crystal & space group & case & method & remark & result \\
\hline
bare AlN(10-10) & - & reaction Ge (adatom) + Al (top layer) → Ge (top layer) + Al (adatom) (incorporation of an adatom), 1.23 nm² slab cell & r2SCAN+rVV10 & - & Bader charge of the Ge atom (as an adatom) 0.09 e; Bader charge of the Ge atom (in the top layer) 1.05 e \\
c-Si & - & C–vacancy pair ($\mathrm{Vac_{Si}}$–$\mathrm{C_{Si}}$), charge -1, spin 1/2, about Cs symmetry, nucleus: Si with 4 Si at 2.35 to 2.36 Å, 5.88 Å from the atom with the most spin & r2SCAN on HSE06 geometries & the isotropic part lacks core polarization & A$_{iso}$(²⁹Si) -14.2 MHz; ²⁹Si dipolar hyperfine coupling T (A∥ = a$_{iso}$ + 2T) -1.92 MHz \\
tetragonal P42/nmc HfO$_2$ with Si substituting 6.25% of the cations & - & epitaxial constraint: polar phase (111), biaxial strain -1%, orientation of lowest energy for this phase, 1 SQS, Hf$_{30}$Si$_2$O$_{64}$ & r2SCAN+rVV10 & the tetragonal cell is distorted, and is tetragonal only on average & mean BEC of Si 3.90 e; mean BEC of Hf 5.18 e; mean BEC of O -2.55 e \\
the gas-phase reaction Ge(NMe2)3 → Ge(NMe2)2 + NMe2 & - & - & ωB97M(2)//PBE0-D3(BJ) & not checked against measurements & bond strength as the dissociation enthalpy at T = 298 K 103.8 kJ/mol \\
Ga$_2$O$_3$ in the amorphous phase & - & Ga atom (bonded to 5 O at 1.82 to 2.32 Å), quenched structure 4, no defects & HSE06 on r2SCAN geometries & such values missed their lab check; a learned potential made the glass & ⁷¹Ga QCC (C_Q) -25.3 MHz \\
gas-phase reaction Pt(acac)2 + H2 → PtH(acac) + Hacac & - & acac: acetylacetonato & ωB97M-V//PBE0-D3(BJ) & not checked against measurements & 298 K reaction enthalpy 164.1 kJ/mol; free energy change ΔG for the reaction at 298 K, 1 bar 132 kJ/mol; free energy change ΔG for the reaction at 500 K, 1 bar 109 kJ/mol; free energy change ΔG for the reaction at 700 K, 1 bar 88 kJ/mol \\
CH$_3$C(CH$_2$)N on Mo(321) & - & - & rev-vdW-DF2 & - & shortest interfacial C–Mo bond, adsorbate C to surface Mo 2.31 angstrom; shortest interfacial H–Mo bond, adsorbate H to surface Mo 2.07 angstrom; shortest interfacial N–Mo bond, adsorbate N to surface Mo 2.09 angstrom; longest C–H bond in the adsorbed species 1.14 angstrom; length of the longest C-C bond within the adsorbed species 1.51 angstrom; C–N bond length in the adsorbate 1.39 angstrom \\
C & Fd-3m & in compression along [111], other stresses relaxed & PBEsol & not checked against measurements & ideal compressive strength (first maximum of the true stress) 520.4 GPa; compressive ε$_{eng}$ at σ$_{peak}$ 26.7 % \\
the gas-phase dissociation MnO3Cl⁺ (rearranged) → MnO2Cl⁺ + O & - & - & ωB97M-V//ωB97X-D3(BJ) & not checked against measurements; unsure, as CCSD(T) disagrees; the double hybrid and the other functionals disagree; spin-contaminated & ΔE$_{diss}$(0 K) 3.21 eV \\
the reaction RhCl(CO)2* + H* → Rh(CO)2* + HCl* on Si-terminated MnP-type RhSi(011) (axes b < a < c) & - & - & rev-vdW-DF2 & this method puts whole depositions too far uphill & reaction energy at infinite separation of the adsorbed species 0.68 eV \\
ZrN & #225 & neutral vacant Zr site ($\mathrm{Vac_{Zr}}$), reference state for the removed atom: pure Zr & r2SCAN & not checked against measurements & formation energy 2.49 eV \\
pristine Ru(0001) & - & reaction HfCpCl3 → Hf(C5H5)Cl2* + Cl* (HfCpCl3 = trichloro(cyclopentadienyl)hafnium) at a full inhibitor layer of acetic acid (bound by AcOH → C2H3O2* + ½ H2; 7.6 per nm²), cell footprint 1.57 nm², gas pressure set to 10 Pa & transition-state theory on r2SCAN+rVV10 & not checked against measurements; from a constrained structure, not a true saddle; the inhibitors move aside, over an unknown barrier; with estimated vibrations & log10 of the prefactor of the reaction from the adsorbed state in s⁻¹ at 250 °C 11.8; log10 of the rate constant from the adsorbed state in s⁻¹ at 250 °C -40.4 \\
sapphire (Al$_2$O$_3$) & - & O–C complex ($\mathrm{O_{i}}$–$\mathrm{C_{Al}}$), charge +2, spin 1/2, about C1 symmetry, nucleus: Al with 6 O at 1.82 to 2.00 Å, 1.92 Å from the atom with the most spin & DD-PBE0 on HSE06 geometries & the sign means little, as η is near 1 & ²⁷Al C$_Q$ -3.34 MHz \\
amorphous In-Ga-O with In:Ga = 1:2 & - & O atom (bonded to 3 Ga; 2.56 Å from the defect) at interstitial H (charge +1; as a hydroxyl; nearest metals Ga at 2.5 Å, Ga at 2.5 Å, Ga at 2.7 Å, Ga at 3.3 Å and Ga at 3.5 Å) & LAK on r2SCAN geometries & such values missed their lab check; a learned potential made the glass & ¹⁷O NMR quadrupolar coupling parameter C_Q 4.29 MHz \\
α-cristobalite SiO2(101) with 4.9 single silanols per nm² & - & band of the rock of CH3 bonded to C (mixed with the bend of CH bonded to two C and Hf; the higher in wavenumber of 2 such; 3 modes per cell) at the reacting site after the step O-H* + Hf(MeCp)2Me(OMe) → O-Hf(MeCp)2(OMe)* + CH4, 1.6 nm² cell & r2SCAN+rVV10 & such values missed their lab check in r2SCAN+rVV10; the product may have lower forms & harmonic vibrational frequency (intensity-weighted average) 1048 cm^-1; harmonic frequency of the deuterated isotopologue (D replacing H) 854 cm^-1 \\
Si$_3$Ge (P-4m2) containing 1.5×10²¹ C atoms/cm³ in place of 4.17% of the Si atoms & - & ordered alloy, periodic array of neutral dopants, site beside 4 Si, at the undoped r2SCAN lattice, site symmetry -42m, no spin-orbit coupling & HSE06 on r2SCAN geometries & not checked against measurements & calculated undoped host band gap 0.905 eV \\
slab model of the orthorhombic Pca21 ZrO$_2$ (001) surface (free-standing, 6 cation layers) & - & polar axis [001], (1×2) surface cell of 53 Å² with 2 × (OH⁻ adsorbed on the P+ surface, H⁺ on the P− surface) & r2SCAN+rVV10 & not checked against measurements; rough, as the bare film leaves this phase & H$_2$O adsorption energy per pair of charges placed on the faces, relative to the clean slab (negative if exothermic) -1.866 eV \\
single Ge-for-Ir substitution 2.3 Å under the mixed Al–Ir termination of IrAl(110) & - & - & r2SCAN+rVV10 on rescaled rev-vdW-DF2 geometries & the same calculation in rev-vdW-DF2 missed its lab check on pure metals & substitutional energy of Ge at the Ir site (μ_Ge and μ_Ir from the pure solids) 2.66 eV; ΔE$_{seg}$ (this site minus the equivalent site at 4.4 Å depth) -0.99 eV \\
shorted PbTiO$_3$-based FeCAP (P4mm phase, (001) orientation) with Pt(001) electrodes & - & 21 cation planes thick, ending in TiO2, fcc Pt strained to fit the film, abrupt single-domain model, at the interface that the polarization points toward & r2SCAN+rVV10 & not checked against measurements & Ti(film)–Pt(electrode) contacts per unit interface area 26.6 per nm²; shortest Ti(film)–Pt(electrode) distance 2.82 angstrom; average Ti(film)–Pt(electrode) bond length 2.82 angstrom \\
Ge & #194 & Pb on Ge's site at the I3 (T2) stacking fault on (0001), q = 0 & r2SCAN (VASP) & - & Bader charge of Pb at the site nearest the fault plane 0.1 e; d$_{min}$(Pb–Ge) at the site closest to the fault plane 2.636 angstrom; off-site shift Δr(Pb) at the site closest to the fault 0.01 angstrom; net atomic charge of Pb from Bader analysis, far from the fault 0.1 e; distance from Pb to its nearest Ge neighbor in the bulk-like region far from the fault 2.640 angstrom; distance of the Pb atom from its ideal site in the bulk-like region far from the fault 0.01 angstrom \\
F loss from MgFCl⁺ to give MgCl⁺ in the gas phase & - & - & ωB97M-V//ωB97X-D3(BJ) & not checked against measurements & ΔE$_{diss}$(0 K) 2.11 eV \\
baddeleyite-type HfO$_2$ & - & interstitial Hf ($\mathrm{Hf_{i}}$), charge +3, spin 1/2, about C1 symmetry, nucleus: Hf with 7 O at 2.00 to 2.33 Å and 1 Hf at 2.56 Å, 2.56 Å from the atom with the most spin & HSE06 & - & net unpaired spin inside the atomic Voronoi polyhedron 0.306 electrons; spin-up minus spin-down s occupation in the atom's PAW sphere 0.003 electrons; net p-electron spin within the atom's projector augmented-wave sphere 0.007 electrons; N$_d$↑ − N$_d$↓ in the atom's PAW sphere 0.288 electrons \\
In$_2$O$_3$ in the amorphous phase & - & H atom (of a hydroxyl; nearest O at 0.996 and 1.80 Å; its O has In at 2.25 Å (which has 5 O), In at 2.30 Å (6 O), In at 2.35 Å (6 O)) at interstitial H (charge +1; as a hydroxyl; nearest metals In at 2.6 Å, In at 2.6 Å, In at 2.9 Å, In at 3.0 Å and In at 3.2 Å) & r2SCAN & such values missed their lab check, which had only other elements; a learned potential made the glass & C_Q (e²qQ/h) of ²H 0.207 MHz; η$_Q$ 0.07 \\
diffusion of the Ni self-interstitial along the Σ5 (210)[001] symmetric tilt grain boundary in fluorite NiSi2 & - & - & RPBE & not checked against measurements & segregation energy relative to the same defect in bulk NiSi$_2$ (negative = favourable) -2.29 eV \\
GaN & #186 & wurtzite phase, sheared on the (0001) plane in the [1-100] direction under 4 GPa constant confining pressure, remaining stresses relaxed, stress and strain measured from the hydrostatically compressed state & r2SCAN & - & ΔV/V$_0$ at shear strain γ = 21% -1.1 %; ΔV/V$_0$ at shear strain γ = 24.5% -1.6 %; ΔV/V$_0$ at shear strain γ = 28% -2.1 %; ΔV/V$_0$ at shear strain γ = 31.5% -2.7 %; ΔV/V$_0$ at shear strain γ = 33% -3.0 %; ΔV/V$_0$ at shear strain γ = 35% -3.3 % \\
reaction 6 AlH3(N(CH3)3)(g) + 1/2 [ScBr3]2(g) → Al3Sc(s) + 3 AlBr(g) + 6 N(CH3)3(g) + 9 H2(g) & - & - & ωB97M-V with measured sublimation enthalpies and rev-vdW-DF2's formation energy of the solid & this method missed its lab check & reaction enthalpy at 298 K 5.15 eV \\
TiSi$_2$ & #70 & B trapped at a vacancy of Ti & PBEsol on rescaled r2SCAN geometries & not checked against measurements & log₁₀(N$_{vac}$/N$_{host}$) for a trapped B fraction of 0.5 at T = 100 °C -3.7; log₁₀(N$_{vac}$/N$_{host}$) for a trapped B fraction of 0.5 at T = 400 °C -2.4; log₁₀(N$_{vac}$/N$_{host}$) for a trapped B fraction of 0.5 at T = 800 °C -1.8 \\
isolated Zn atom on suspended pristine single-layer h-BN & - & - & r2SCAN+rVV10 & this method missed its lab check & adsorption energy at the most stable site, relative to the isolated atom (positive = bound) 0.14 eV; E$_{TS}$ − E$_{free}$ atom for penetration through the sheet 7.45 eV; energy relative to bulk Zn at its deepest site 1.54 eV; E$_f$ of the penetration transition state (μ_Zn = bulk Zn) 9.14 eV \\
gaseous V(SiH3)3⁻ & - & anion of: tris(silyl)vanadium & ωB97M-V//ωB97X-D3(BJ) & - & spin degeneracy of the electronic ground state 4 \\
amorphous In-Ga-Zn oxide (In:Ga:Zn = 1:2:1) & - & H atom (neighbours In at 1.86 Å (which has 4 O), Zn at 1.87 Å (3 O), Ga at 2.19 Å (3 O); nearest O at 2.68 and 2.73 Å) at an O vacancy holding one H (charge 0; as H on metal; the missing O was bonded to 2 In and 1 Ga; nearest metals Zn at 1.7 Å, Ga at 1.9 Å, In at 2.4 Å, In at 2.5 Å and In at 3.8 Å) & LAK on r2SCAN geometries & a learned potential made the glass; it may ionize in a larger cell; this form is never the stable one in HSE06 & s-like net spin within the atom's PAW radius 0.008 electrons \\
gas-phase reaction CH2C(NH2)NH2 → CH2CNH + NH3 & - & - & CCSD(T)//PBE0-D3(BJ) & not checked against measurements & ΔH$_r$(T = 298 K) 94.3 kJ/mol \\
N-doped amorphous In-Ga-O (one N_O, In:Ga = 1:1) & - & O position with first-shell Ga at 1.84, 1.84 Å and In at 2.18 Å in the undefected host, E$_F$ at the CB minimum, (1/2)N$_2$ and (1/2)O$_2$ as energy references & r2SCAN & a learned potential made the glass; not checked against measurements, and a related check on crystals missed; one site in one model & E$_f$ (q = -1) 4.34 eV \\